{"formula": "Ga6Se5S", "case": "neutral missing gallium atom (site 1 of 6) in a sheet, 36-atom cell, from the pure elements", "xc": "HSE06", "remark": "doubtful: it includes the strain energy of another functional's geometry", "formation enthalpy [eV]": 3.40}
{"formula": "trigonal SrLaCu2Sb2", "sg": "P-3m1", "xc": "r²SCAN", "computed electronic band gap [eV]": 0.00}
{"formula": "monoclinic Ti4Nb2CN5", "sg": "C2/m", "case": "(100) facet, 9.1 Å film", "xc": "PET-OMAD-S (machine-learned potential)", "E_surf [J/m^2]": 2.60}
{"formula": "Ru5Ni5IrCo", "sg": "Imm2", "xc": "PBEsol+DMFT", "computed electronic band gap [eV]": 0.00}
{"formula": "TiRuRhZn", "case": "slab model of the (110) surface, about 9 Å thick, with Ag for the outermost Rh", "xc": "HSE06", "density of states N(E) averaged over approximately EF ± 0.2 eV [states/eV per atom]": 0.493}
{"formula": "Ba2Pt3Ga", "sg": "Pmm2", "case": "Ge substituting for Ga, 1 in 4", "xc": "r2SCAN+SOC", "remark": "doubtful: it includes the strain energy of another functional's geometry", "substitutional energy [eV]": 0.01}
{"formula": "La3Ir2", "sg": "R-3", "case": "Hf substituting for La (14-fold site), 1 in 18", "xc": "optB88-vdW", "density of states N(E) averaged over approximately EF ± 0.4 eV [states/eV per atom]": 0.822}
{"formula": "orthorhombic Ba5Ag3", "sg": "Fmmm", "case": "substitutional magnesium on the silver site (10-fold site), 1 in 12", "xc": "r²SCAN", "substitutional energy [eV]": 0.23}
{"formula": "orthorhombic Mg3V2O8", "sg": "Cmce", "case": "substitutional hafnium on the vanadium site, 1 in 4", "xc": "r²SCAN", "remark": "doubtful", "substitutional energy [eV]": 0.53}
{"formula": "tetragonal CuAgB2S4", "sg": "I-4", "xc": "LDA", "computed electronic band gap [eV]": 1.81}
{"formula": "trigonal BSe", "sg": "P-3m1", "case": "two-dimensional (2D) nanosheet, 3 layers", "xc": "r2SCAN+D4", "electron affinity (EA) [eV]": 2.81}
{"formula": "monoclinic Li2TlAsSe3S", "sg": "Cm", "xc": "GGA-PBEsol", "K0 [GPa]": 27}
{"formula": "rhombohedral CoPdNi5", "sg": "R3m", "xc": "PET-OMat-S (machine-learned potential)", "single-crystal elastic constant C44 [GPa]": 72.51, "isotropic Poisson ratio (VRH)": 0.309, "longitudinal sound speed in the polycrystalline material [km/s]": 5.746, "vt (polycrystal) [km/s]": 3.022, "Debye temperature from elastic constants [K]": 445.0}
{"formula": "alpha-MgCl2", "sg": "R-3m", "case": "sheet, 1 layer", "xc": "HSE06+D3", "energy of cleavage [J/m^2]": 0.15}
{"formula": "Ni2AuGa", "sg": "P4/mmm", "case": "Zn substituting for Ga, 1 in 8", "xc": "GGA-PBEsol", "substitutional energy [eV]": 0.52}
{"formula": "orthorhombic ordered InP0.75As0.25", "sg": "I2_12_12_1", "xc": "GGA-PBEsol", "K0 [GPa]": 64}